Simulation summary

## anatase TiO2 (I41/amd), Au on Ti's site
DFT-HSE06 results
remark: this charge state isn't settled
distance from the Au atom to its nearest neighbour, O (charge +3): 1.95 Å
displacement of the Au atom from the lattice site (charge +3): 0.14 Å
distance from the Au atom to its nearest neighbour, O (charge +1): 1.96 Å
displacement of the Au atom from the lattice site (charge +1): 0.00 Å
distance from the Au atom to its nearest neighbour, O (charge -1): 1.93 Å
displacement of the Au atom from the lattice site (charge -1): 0.75 Å

## tetragonal ZrO2, point defect Au_i
DFT-r2SCAN results
remark: the guest may have taken a host atom's site; this charge state isn't settled
distance from the Au atom to its nearest neighbour, O (charge -1): 2.42 Å